Formula, Functional, Remark, Result
isolated Al adatom at the B-type step (triangular microfacet) on Pd(111), transition-state theory on PBEsol, "the same calculation in r2SCAN+rVV10 missed its lab check on barriers; the adatom is metastable, as it's lower once it enters or rearranges the surface; the program warned about an electronic state; the prefactor is assumed, and may be tenfold off", frequency per pathway of exchange descent at the step edge at 25 °C 4.9e+10 s⁻¹; frequency per pathway of exchange descent at the step edge at 100 °C 1.2e+11 s⁻¹
a single Co adatom at an A step (with a square microfacet) of Rh(111), transition-state theory on PBEsol, "the same calculation in r2SCAN+rVV10 missed its lab check on barriers; the prefactor is assumed, and may be tenfold off", frequency per pathway of exchange descent at the step edge at 25 °C 5800 s⁻¹; frequency per pathway of exchange descent at the step edge at 100 °C 330000 s⁻¹; frequency per pathway of exchange descent at the step edge at 250 °C 3.3e+07 s⁻¹; frequency per pathway of exchange descent at the step edge at 400 °C 4.3e+08 s⁻¹